Computed values

tetragonal CaLiSn (space group I4/mmm) by WC (remark: without LO-TO splitting) => highest zone-center phonon frequency 394 cm⁻¹
hexagonal CaYPd4Zn2 (space group P-6m2) by MACE-MPA-0 (machine-learned potential) (remark: without LO-TO splitting) => highest zone-center phonon frequency 169 cm⁻¹
trigonal Hg2Mg4SeTe5 (space group P3m1), +1.6% strain along [11-20], no Poisson relaxation by r2SCAN meta-GGA (remark: without LO-TO splitting) => highest zone-center phonon frequency 294 cm⁻¹
hexagonal V6CoSe2 (space group P-62m) by MACE-MPA-0 (machine-learned potential) (remark: without LO-TO splitting) => highest zone-center phonon frequency 253 cm⁻¹
orthorhombic Ag3Sb (space group Pmmn), +2.25% biaxial strain parallel to (010) by PET-OMat-S (machine-learned potential) (remark: without LO-TO splitting) => highest zone-center phonon frequency 140 cm⁻¹
cubic Ti2NbPt (space group Fm-3m) by DFT (PBEsol) (remark: without LO-TO splitting) => highest zone-center phonon frequency 253 cm⁻¹
orthorhombic ordered AlP0.5Sb0.5 (space group Pmc2_1) by r2SCAN meta-GGA (remark: without LO-TO splitting) => highest zone-center phonon frequency 420 cm⁻¹
orthorhombic In3GaP2As2 (space group Amm2) by HSE06 hybrid DFT (remark: without LO-TO splitting) => highest zone-center phonon frequency 332 cm⁻¹
CuAl2-type Ta2Ni by DFT (PBEsol) (remark: without LO-TO splitting) => highest zone-center phonon frequency 346 cm⁻¹
tetragonal Li2LaInO4 (space group I-42m) by GAM (remark: without LO-TO splitting) => highest zone-center phonon frequency 522 cm⁻¹
CaSnWO6 (space group P312) by DFT-LDA (remark: without LO-TO splitting) => highest zone-center phonon frequency 784 cm⁻¹
wolframite-type ScNbO4 (space group P2/c), -2% uniaxial strain along [001] by DFT (PBEsol) (remark: without LO-TO splitting) => highest zone-center phonon frequency 809 cm⁻¹